{"formula": "NbCu", "sg": "P63/mmc", "xc": "r2SCAN", "density of states within about 0.2 eV of the Fermi energy [states/eV per atom]": 0.533, "average vF [10⁵ m/s]": 2.986, "Drude plasma energy ħω_p averaged over directions [eV]": 2.793, "Drude plasma frequency for light polarized in the basal plane [eV]": 2.840, "intraband plasma energy for polarisation parallel to the c axis [eV]": 2.695, "⟨ρλ⟩ (orientational average) [10⁻¹⁶ Ω m²]": 26.30}
{"formula": "HgZnS₂ (mercury zinc sulfide)", "sg": "I-42d, #122", "xc": "r²SCAN+D3(BJ)-ATM", "directionally averaged hole effective mass (harmonic mean) [m_e]": 0.290}
{"formula": "Ca4Au", "sg": "Pm-3m", "case": "on the lattice of Ca4Ni", "xc": "HSE06", "calculated band-gap energy [eV]": 0.0}
{"formula": "LiZr3", "sg": "Cmcm", "xc": "r2SCAN", "remark": "without LO-TO splitting", "top zone-centre optical mode [1/cm]": 350}
{"formula": "LiInSnTe3Se", "sg": "P1", "xc": "PBE0-1/3", "calculated minimum direct band gap [eV]": 3.119, "Hill-averaged shear modulus GH [GPa]": 12.71, "Hill-averaged Young's modulus [GPa]": 31.55, "Poisson's ratio from the Hill-averaged bulk and shear moduli": 0.241, "polycrystalline longitudinal elastic wave velocity vl [km s⁻¹]": 2.725, "shear sound speed (polycrystalline) [km s⁻¹]": 1.592}
{"formula": "TiVSi₂ (titanium vanadium silicide)", "sg": "Immm, #71", "xc": "AM05", "remark": "doubtful: it includes the strain energy of another functional's geometry", "formation energy from the elements [eV atom⁻¹]": -0.5}
{"formula": "Hf-Zr-Nb-Mo compound Hf₂ZrNb₆Mo₃", "sg": "Cmmm, #65", "xc": "HSE06", "V/N [Å3/atom]": 18}
{"formula": "N2 Te1 Zr2", "sg": "P6₃/mmc, #194", "xc": "MS-PBEl", "V/N [Å3/atom]": 17}